Task: estimate the DFT (r2SCAN) result for Zr2IrPdCu2Al2 (P-4m2).
Answer: volume 16 Å³/atom